Computed values

optB88-vdW//rev-vdW-DF2 gives MoO2Br2_ads + AlH3_ads → AlH3Br_ads + MoO2Br_ads over Mo(110) (remark: the same calculation in rev-vdW-DF2 missed its lab check; the path may rise further; only an estimate, as no saddle converged) a ΔE‡ from the separately adsorbed reactants of 0.83 eV.